DFT results

We ran AM05 on hexagonal Cd2WMoN4 in P-6m2, no. 187 and found that its cell volume per atom is 11.2 Å^3/atom.
We ran rVV10 on monoclinic C14H24Si2 in C2/m, no. 12 (at a pressure of 2 GPa) and found that its calculated Eg (direct) is 4.328 eV.
We ran MACE-MPA-0 (machine-learned potential) on Y2ScGaN4 in Pmm2 and found that its cell volume per atom is 12.8 Å^3/atom.
When cubic MoNi3 in Pm-3n, no. 223 is calculated with EAM (force field), the G_Hill is 26.74 GPa, the modulus of elasticity (Hill average) is 75.74 GPa, the energy relative to the Pmmn phase is 124.7 meV atom⁻¹ and the Voigt-Reuss-Hill Poisson ratio ν_VRH is 0.416.
We ran PBEsol+DMFT on MnRh2In in P4/mmm (+1% biaxial strain in the (001) plane) and found that its max. long-lived d moment (PM state) is 4.021 μB and its highest instantaneous on-site magnetic moment of the d electrons is 4.120 μB.
We ran r2SCAN on CrPtF6 in P-1 (spins alternating (100) planes) and found that its total magnetic moment per atom is 0.12 μB/atom.
When Mg6TeSe5 in C2/m is calculated with HSE12s, the calculated band-gap energy is 1.70 eV.
We ran PBEsol on trigonal CdPtF6 in P-31c, no. 163 and found that its lowest ω_opt(Γ) (< 0 if imaginary) is 68.27 cm^-1.